First-principles data

formula; symmetry; system; functional; remark; result
reaction [Ti(H3SiO4)(OH)(H2O)4]²⁺ ⇌ [Ti(H3SiO4)(OH)2(H2O)3]⁺ + H⁺ in aqueous solution; -; ligand, in any protonation state: silicate; ωB97M-V/SMD//B3LYP-D4 with 12 explicit outer waters plus a DLPNO-CCSD(T) correction found without them; "the same calculation in ωB97M-V/SMD missed its lab check; the method's mean absolute error on like measurements is 1.9 log units"; dissociation constant (pKa, 25 °C) 3.1
the gas-phase ligand exchange MoO2F2 + AlH3 → MoH(O)2F + AlH2F; -; -; transition-state theory with Eckart tunneling on PW6B95-D3(BJ)//ωB97X-D3(BJ); "not checked against measurements; in ωB97M-V at 300 °C it's limited by collisions, so only an upper bound; overstated, as the saddle lies below the reactants; the pair may be trapped as a complex; a second search found a slower path, over a saddle"; "log₁₀[k∞(100 °C)/(cm³ molec⁻¹ s⁻¹)] -9.4; log₁₀[k∞(200 °C)/(cm³ molec⁻¹ s⁻¹)] -9.3; log₁₀[k∞(300 °C)/(cm³ molec⁻¹ s⁻¹)] -9.3; log₁₀[k∞(400 °C)/(cm³ molec⁻¹ s⁻¹)] -9.2"
electron-impact dissociative attachment of B(SiH3)Cl2 gas forming B(SiH3)Cl and Cl⁻; -; -; PBE0-D3(BJ)//ωB97X-D3(BJ); not checked against measurements; 0 K thermochemical limit for the reaction 1.49 eV
elementary step CH3NC(CH3)N* + * → CH3C(N)NCH2* + H* on Cu(111); -; -; harmonic transition-state theory on RPBE//rev-vdW-DF2; -; "log10 kf(200 °C) in s⁻¹ -1.9; log10 kf(300 °C) in s⁻¹ 0.6; log10 kf(400 °C) in s⁻¹ 2.4; log10 of the backward rate constant in site⁻¹ s⁻¹ at 300 °C and unit coverages 7.6"
polar Pca2₁ ZrO2 containing Ca on 3.12% of cation sites together with compensating O-site vacancies on 1.56% of O sites; -; (111) film at -1% biaxial strain, one quasi-random Zr31CaO63 cell, uniform polarization reversal with oxygen crossing the cation planes, through Pbcm; DFT-PBEsol; not checked against measurements; "switching barrier Eb 131.8 meV per formula unit; energy of the switched state relative to the initial state, with the dopant sites unchanged 0.2 meV per formula unit; Ps along c (ΔP/2) 64.3 μC/cm2"
amorphous SiBCN with 8% H (modelled as Si28B24N54C8H10); -; reaction B-C + H2O → B-OH + H-C of one molecule with one B-C bond, at one 1.6 Å bond picked as typical, with the attacked B bonded to 2 N and 1 C, and the leaving C to 4 B at angles of 108°, 118° and 119° to the bond; rev-vdW-DF2 on r2SCAN+rVV10 geometries; "the same calculation in r2SCAN+rVV10 missed its lab check on reaction energies; the glass is a bond-switching model; this glass's gap and easiest reactions may be those of defects"; reaction energy relative to the gas-phase molecule and the pristine glass (negative = exothermic) 0.69 eV
polar orthorhombic (Pca21) ZrO2 with Ni on 9.38% of the cation sites and compensating vacancies on 4.69% of the O sites; -; stress-free, one quasi-random Zr29Ni3O61 cell, single domain, axis 1 the long one and 3 along the polarization as counted from fluorite; DFT (r2SCAN); not checked against measurements; "d33 -0.7 pm/V; d31 1.9 pm/V; d32 -4.2 pm/V; d15 2.5 pm/V; d24 15.3 pm/V; d33,f with in-plane substrate clamping, along c -1.71 pm/V"
cubic Mo; Im-3m, No. 229; large two-dimensional adatom island on the (211) face, unreconstructed, Wulff shape at 0 K from the step along [-111], the step along [01-1] (that of faces tilted towards (111)) and the step along [0-11] (that of faces tilted towards (100)); DFT-PBEsol; "the same calculation in r2SCAN+rVV10 missed its lab check; not converged with the slab's thickness or the k-mesh"; "ratio of maximum to minimum island width 1.65; fraction of the island perimeter made up of steps along [-111] 57 %; fraction of the island perimeter made up of steps along [01-1] (those of vicinal surfaces tilted toward (111)) 22 %; fraction of the island perimeter made up of steps along [0-11] (those of vicinal surfaces tilted toward (100)) 22 %"
free pair of neutral copper and bismuth atoms; -; lowest electronic state found, relative to the separate atoms; scalar-relativistic CCSD(T); "not checked against measurements; lacks spin-orbit coupling, which matters here"; "pair potential V(r) at r = 1.1 Å 126.5 eV; pair potential V(r) at r = 1.2 Å 79.30 eV; pair potential V(r) at r = 1.3 Å 50.17 eV; pair potential V(r) at r = 1.4 Å 31.53 eV; pair potential V(r) at r = 1.5 Å 19.53 eV; pair potential V(r) at r = 1.6 Å 11.78 eV"
polar orthorhombic (Pca21) Hf0.5Zr0.5O2 with Ca on 3.12% of the cation sites and compensating vacancies on 1.56% of the O sites; -; (111) film at 0% biaxial strain, one quasi-random Zr16Hf15CaO63 cell, uniform polarization reversal through the tetragonal structure; r2SCAN+rVV10; -; "transition-state volume per cation 33.57 Å3; calculated bandgap (at the transition state) 4.4 eV"
gas-phase dissociative electron attachment e⁻ + AlH(nPr) → AlH⁻ + nPr; -; -; ωB97M-V//ωB97X-D3(BJ); not checked against measurements; 0 K thermochemical limit for the reaction 1.57 eV
wurtzite GaN alloyed with Sc at 16.7% of the cation sites; -; (0001) film at +1% biaxial strain, one quasi-random Ga40Sc8N48 cell, uniform polarization reversal through the layered hexagonal structure; DFT (LDA); "the same calculation in r2SCAN+rVV10 missed its lab check; real films switch at far lower fields"; "intrinsic coercive field for forward switching, from the steepest slope of the energy path 31.2 MV/cm; Ec (intrinsic, max. path slope, backward) 31.4 MV/cm"